Ba4TiIr2O10 (Cmc2_1); r2SCAN; total magnetic moment per atom 0.00 μ_B/atom
Pa2UO7 (R-3m); r2SCAN; total magnetic moment per atom 0.20 μ_B/atom
Sr2CrN3 (Cmcm); r2SCAN; total magnetic moment per atom 0.07 μ_B/atom
Ba2PbNpO6 (C2/m); r2SCAN+U; total magnetic moment per atom 0.00 μ_B/atom
CoNb3S6 (P6_322); r2SCAN; total magnetic moment per atom 0.00 μ_B/atom
CdIrF6 (R-3); r2SCAN; total magnetic moment per atom 0.12 μ_B/atom
YHfIrO6 (P-31c); r2SCAN; total magnetic moment per atom 0.00 μ_B/atom
Tl3AgMg2F9 (C2/m); r2SCAN; total magnetic moment per atom 0.00 μ_B/atom
La5Pt2In4 (Pbam); r2SCAN; total magnetic moment per atom 0.03 μ_B/atom
Y2CoS (Cmcm); r2SCAN; total magnetic moment per atom 0.00 μ_B/atom
MnRh2IrO8 (Cmmm); r2SCAN+U; total magnetic moment per atom 0.12 μ_B/atom
Fr2PuO3 (Cmc2_1); r2SCAN+rVV10; total magnetic moment per atom 0.00 μ_B/atom
Na2CuCl4 (C2/m); r2SCAN+U; total magnetic moment per atom 0.00 μ_B/atom
Y2NbRuSi2 (P-4m2); r2SCAN; total magnetic moment per atom 0.00 μ_B/atom
FePd4Cu3 (C2/m); r2SCAN; total magnetic moment per atom 0.49 μ_B/atom
LaCeSiCl2 (P3m1); r2SCAN+rVV10; total magnetic moment per atom 0.00 μ_B/atom